DFT results

Within r2SCAN molecular dynamics, the recoil ejection of Mg from the surface of initially bare MgO(100), then modified (O replaced by 2 Cl: 2.8 per nm²) (kick along the outward normal to the Mg atom, which has 1 Mg-O and 3 Mg-Cl bonds to the surface and lies 0.40 Å below the highest atom, 1.41 nm² cell at 0 K, one trajectory after a recoil of 11.14 eV) is found to have a kinetic energy of the magnesium atom's motion normal to the surface at 5.77 fs into the trajectory of 10.75 eV, a kinetic energy of the magnesium atom's motion normal to the surface at 11.7 fs into the trajectory of 9.93 eV, a kinetic energy of the magnesium atom's motion normal to the surface at 16.88 fs into the trajectory of 8.72 eV, a kinetic energy of the magnesium atom's motion normal to the surface at 23.71 fs into the trajectory of 6.65 eV, a kinetic energy of the magnesium atom's motion normal to the surface at 31.72 fs into the trajectory of 4.48 eV and a kinetic energy of the magnesium atom's motion normal to the surface at 39.74 fs into the trajectory of 3.27 eV.